## Ge(100)-(2×1), with one OH and one H on each dimer, and every OH on the same side of the row, band of the rock of CH3 bonded to N (the lower in wavenumber of 2 such; 3 modes per cell) at the reacting site after the step O-H* + Hf(NEtMe)4 → O-Hf(NEtMe)3* + HNEtMe, 1.3 nm² cell
PBEsol results
remark: not checked against measurements; the product may have lower forms; rough, from few k-points
IIR per cell (in-plane, x + y): 13 km/mol

## amorphous SiO2 with 4.1 OH/nm², band of the O-H stretch of hydrogen-bonded OH bonded to Si (the 2nd highest in wavenumber of 3 such; one mode per cell) at the reacting site before the step O-H* + O-Hf(C5H5)(NMe2)2* → (O)2Hf(C5H5)(NMe2)* + HNMe2 (earlier: HfCp(NMe2)3 binds at O-H and loses NMe2 as HNMe2), 1.5 nm² cell
PBEsol results
remark: not checked against measurements; one small patch, and a learned potential made the glass
infrared band strength per cell for out-of-plane polarisation: 4.8 km/mol

## hydrogen-terminated silicon (100)-(2×1) with one hydrogen atom at each end of every dimer, band of the twist of CH2 bonded to two C (one mode per cell) at the reacting site after the step Si-H* + Si(nPr)(OMe)3 → Si-Si(nPr)(OMe)2* + MeOH, 1.2 nm² cell
r²SCAN+rVV10 results
remark: not checked against measurements; this method's intensities are noisy on Si and Ge, and weak ones by twofold or more; the product may have lower forms
infrared band strength per cell for out-of-plane polarisation: 0.0 km/mol

## β-Si3N4(0001) with 6.0 NH2/nm² and 6.0 NH/nm², band of the rock of CH3 bonded to N (the 4th highest in wavenumber of 4 such; one mode per cell) at the reacting site after the step N-H* + SiMe2(NMe2)2 → N-SiMe2(NMe2)* + HNMe2, 1.5 nm² cell
r²SCAN+rVV10 results
remark: not checked against measurements; the product may have lower forms
infrared band strength per cell for out-of-plane polarisation: 0.3 km/mol

## hydrogen-terminated 4H-SiC(000-1) surface with bilayer-high steps, band of the Si-H stretch of SiH3 bonded to Si (3 modes per cell) at the reacting site after the step SiH2(g) + H* → SiH3* (at a surface Si atom at a step's edge; with very narrow terraces), 2.6 nm² cell
rev-vdW-DF2 results
remark: not checked against measurements; the product may have lower forms
infrared band strength per cell for out-of-plane polarisation: 44 km/mol

## AlN(10-10) with NH2 and H coadsorbed one per site on all first-layer Al and N atoms respectively, band of the scissor of NH2 bonded to Al (mixed with the scissor of NH2 bonded to Al and Mo; 5 modes per cell) at the reacting site after the step N-H* + MoO2Cl2 → N-MoO2Cl* + HCl, 0.9 nm² cell
PBEsol results
remark: not checked against measurements; the product may have lower forms; rough, from few k-points
IIR per cell (in-plane, x + y): 50 km/mol

## hydroxylated wurtzite ZnO(10-10), with 3.0 terminal OH, 3.0 bridging OH and 3.0 H2O per nm², band of the symmetric O-H stretch of hydrogen-bonded OH2 bonded to Zn (4 modes per cell), 1.3 nm² cell
r²SCAN+rVV10 results
remark: not checked against measurements
infrared band strength per cell for out-of-plane polarisation: 69 km/mol

## amorphous Ta2O5 with 4.7 OH per nm², band of the Ta-O stretch of OH bonded to Ta (mixed with the bend of OH bonded to Ta; the lower in wavenumber of 2 such; one mode per cell), 1.3 nm² cell
r²SCAN+rVV10 results
remark: not checked against measurements; one small patch, and a learned potential made the glass; less sure, as it couples to atoms that were held
infrared band strength per cell for out-of-plane polarisation: 30 km/mol

## H-terminated Si0.5Ge0.5(100)-(2×1) (one H per dimer atom), band of the symmetric Hf-Cl stretch of Cl bonded to Hf (one mode per cell) at the reacting site after the step Si-H* + HfCl4 → Si-HfCl3* + HCl, 1.2 nm² cell
PBEsol results
remark: not checked against measurements; one random arrangement of the alloy; the product may have lower forms; rough, from few k-points
IIR per cell (in-plane, x + y): 1.4 km/mol

## hydroxylated α-Al2O3(0001) surface with 15.3 bridging OH groups per nm², band of the bend of OH bonded to two Al (the highest in wavenumber of 3 such; 4 modes per cell) at the reacting site after the step O-H* + MoF6 → O-MoF5* + HF, 1.4 nm² cell
rev-vdW-DF2 results
remark: not checked against measurements; the product may have lower forms
infrared band strength per cell for out-of-plane polarisation: 34 km/mol